1. gas-phase dissociative electron attachment e⁻ + GaF3(PMe3) → GaF2(PMe3)⁻ (as loosely held pieces) + F: ωB97M-V//ωB97X-D3(BJ) (remark: not checked against measurements) thermodynamic threshold (T = 0 K) 3.44 eV
2. gas-phase EI fragmentation YCl₃ + e⁻ → [YCl₂]⁺ + Cl + 2e⁻: CCSD(T)//ωB97X-D3(BJ) (remark: not checked against measurements) thermodynamic threshold (T = 0 K) 11.94 eV
3. gas-phase dissociative ionization e⁻ + NHEt → MeCH=NH + H⁺ + 2 e⁻, parent molecule: ethylaminyl radical: B2GP-PLYP-D3(BJ)//ωB97X-D3(BJ) (remark: not checked against measurements) thermodynamic threshold (T = 0 K) 14.65 eV
4. negative-ion formation pathway Ga(OSiH₃) + e⁻ → SiH₃O⁻ + Ga in the gas phase: r2SCAN-D4//ωB97X-D3(BJ) (remark: not checked against measurements) thermodynamic threshold (T = 0 K) 1.82 eV
5. the gas-phase ion-pair formation e⁻ + BaI2 → BaI⁺ + I⁻ + e⁻: ωB97M-V//ωB97X-D3(BJ) (remark: not checked against measurements) thermodynamic threshold (T = 0 K) 5.84 eV
6. gas-phase dissociative electron attachment e⁻ + HfI(NMe2)3 → HfI(NMe2)2⁻ + NMe2: B2GP-PLYP-D3(BJ)//ωB97X-D3(BJ) (remark: not checked against measurements) thermodynamic threshold (T = 0 K) 3.85 eV
7. gas-phase dissociative electron attachment e⁻ + ZrCpMe → ZrMe⁻ + Cp: B2GP-PLYP-D3(BJ)//ωB97X-D3(BJ) (remark: not checked against measurements; spin-contaminated) thermodynamic threshold (T = 0 K) 4.15 eV
8. gas-phase dissociative ionization e⁻ + SiF3(OMe) → SiF2(OMe)⁺ + F + 2 e⁻: CCSD(T)//ωB97X-D3(BJ) (remark: not checked against measurements) thermodynamic threshold (T = 0 K) 14.93 eV
9. the gas-phase ion-pair formation e⁻ + Ti(NEt2)2 → Ti(NEt2)⁻ + NEt2⁺ (rearranged) + e⁻: PBE0-D3(BJ)//ωB97X-D3(BJ) (remark: not checked against measurements) thermodynamic threshold (T = 0 K) 8.07 eV
10. the gas-phase dissociative ionization e⁻ + C5F12 → CF3CF2CF2CF2CF2⁺ + F + 2 e⁻, parent molecule: perfluoropentane: B2GP-PLYP-D3(BJ)//ωB97X-D3(BJ) (remark: this method's mean absolute error is over its lab check's limit) thermodynamic threshold (T = 0 K) 14.10 eV
11. reaction RhF(CO)₃(g) + e⁻ → Rh(CO)₃(g) + F⁻(g): B2GP-PLYP-D3(BJ)//ωB97X-D3(BJ) (remark: not checked against measurements) thermodynamic threshold (T = 0 K) 0.84 eV
12. reaction SiH₂Cl(g) + e⁻ → SiH₂(g) + Cl⁻(g): CCSD(T)//ωB97X-D3(BJ) (remark: not checked against measurements) thermodynamic threshold (T = 0 K) 0.10 eV
13. dissociative ionization of gaseous WSCl₄ into WCl₄ + S⁺ + 2 e⁻ by electron impact: r2SCAN-D4//ωB97X-D3(BJ) (remark: not checked against measurements) thermodynamic threshold (T = 0 K) 14.64 eV
14. gas-phase ion-pair formation e⁻ + WCpH2 → WCpH⁺ + H⁻ + e⁻: PBE0-D3(BJ)//ωB97X-D3(BJ) (remark: not checked against measurements; a ground state's spin is unsure) thermodynamic threshold (T = 0 K) 8.62 eV
15. gas-phase dissociative electron attachment e⁻ + SiMe3(NHSiMe3) → SiMe3⁻ + NHSiMe3: PBE0-D3(BJ)//ωB97X-D3(BJ) (remark: not checked against measurements) thermodynamic threshold (T = 0 K) 4.04 eV
16. dissociative ionization of gaseous AlH₂Cl into AlH₂ + Cl⁺ + 2 e⁻ by electron impact: B2GP-PLYP-D3(BJ)//ωB97X-D3(BJ) (remark: not checked against measurements) thermodynamic threshold (T = 0 K) 17.97 eV